First-principles data

| formula | space group | case | theory | remark | result |
|---|---|---|---|---|---|
| Ca2ScAg4Ge3 | P-4m2 | - | HSE06 | - | bulk modulus 66 GPa |
| cubic TiRhCoPb | F-43m | - | PBEsol | not the ground state | net magnetic moment 0.44 μB per atom |
| triclinic NaAgTa2N4 | P1 | - | r²SCAN | - | hole mass (harmonic mean over directions) 1.360 m_e |
| tetragonal Sn3SeTe2 | I4/mmm | at 1 GPa | r²SCAN | - | lattice constant a 4.400 Å; lattice constant c 18.62 Å; density 6.359 g/cm³; mean distance to the nearest neighbour 3.047 Å; shortest distance from Sn to its first shell of neighbours 2.980 Å; longest distance from Sn to its first shell of neighbours 3.194 Å |
| Hf3Zr3PdSb2 | P-62m | - | PET-OMAD-S (machine-learned potential) | - | shear modulus (Hill average) 56.23 GPa; Young's modulus (Hill average) 145.1 GPa; elastic constant C11 194.6 GPa; elastic constant C12 76.81 GPa; elastic constant C13 88.38 GPa; elastic constant C33 145.7 GPa |
| monoclinic LaSc3As4Se4 | Pm | +1.5% biaxial strain in the (010) plane | HSE06 | - | volume 21.5 Å³ per atom |
| monoclinic Na2AuGaF6 | C2/m | -0.5% biaxial strain in the (100) plane | HSE06 | - | mean electron effective mass 0.80 electron masses |
| β-AgAlO2 | - | +0.5% biaxial strain in the (001) plane | r²SCAN | - | longest distance from O to its first shell of neighbours 1.765 Å; strain normal to the (001) plane -0.567 % |
| LiRuPb2O6 | R3 | - | MACE-MPA-0 (machine-learned potential) | doubtful: it relaxed to a cell whose proportions differ from the given one's by over 8% | bulk modulus 38 GPa |
| tetragonal ScNi6Bi | P4/mmm | - | PBEsol | - | volume 12.8 Å³ per atom |
| monoclinic Li2HgGeS3Se | Cm | - | HSE06 | - | calculated smallest direct gap 2.512 eV |
| orthorhombic AlO | Imm2 | -3% biaxial strain in the (010) plane | PBEsol | doubtful | mean electron effective mass 0.51 electron masses |
| tetragonal Pd2Ni2GeTi | P4mm | - | r²SCAN | - | density 8.973 g/cm³; mean distance to the nearest neighbour 2.440 Å; lattice constant a 3.610 Å; lattice constant c 6.399 Å; mean distance from the Ti site to its 9 nearest neighbours 2.530 Å |
| orthorhombic Sc3Zn4Si4 | Immm | - | r²SCAN | - | density 4.715 g/cm³; mean distance to the nearest neighbour 2.531 Å; lattice constant a 3.970 Å; lattice constant b 6.550 Å; lattice constant c 13.78 Å; mean distance from the Zn site to its 5 nearest neighbours 2.490 Å |
| tetragonal Tl2CuCl2Br2 | I4/mmm | +1% biaxial strain in the (110) plane | r²SCAN | - | strain normal to the (110) plane -0.530 % |
| TlCrIO6 | C2 | spins parallel | Hartree-Fock | - | net magnetic moment 0.22 μB per atom |
| monoclinic Cu4Hf2Te5S | Cm | - | SCAN+rVV10 | doubtful: it includes the strain energy of another functional's geometry | formation energy -0.59 eV per atom |
| MgNi2O3 | C2/m | - | PBEsol | doubtful | volume 9.0 Å³ per atom |
| monoclinic In2PbCl2Br2 | C2/m | - | r2SCAN+rVV10 | - | formation energy -1.08 eV per atom |
| orthorhombic PtZn | Pmmn | - | WC | - | calculated band gap 0.00 eV |
| trigonal In3Ga3N2As4 | P3m1 | - | PET-MAD-S 1.6 (machine-learned potential) | - | elastic constant C44 32.00 GPa; Poisson's ratio (Hill average) 0.283; Vickers hardness (empirical estimate) 5.949 GPa; longitudinal speed of sound in a polycrystal 4.730 km/s; transverse speed of sound in a polycrystal 2.603 km/s; elastic Debye temperature 313.2 K |
| Pd3AuSn6 | R-3m | - | PBEsol | - | bulk modulus 96 GPa |
| cubic Ba3SrPo4 | Pm-3m | - | PET-MAD-S 1.6 (machine-learned potential) | - | shear modulus (Hill average) 16.70 GPa; Young's modulus (Hill average) 42.37 GPa; elastic constant C11 70.17 GPa; elastic constant C12 10.75 GPa; elastic constant C44 11.12 GPa; Poisson's ratio (Hill average) 0.269 |
| rhombohedral Ag2TeCl6 | R-3 | +1% biaxial strain in the (11-20) plane | HSE06+BSE | - | binding energy of the lowest direct exciton 0.883 eV; energy of the lowest bright exciton 2.686 eV; refractive index at 589 nm with excitons 2.369 |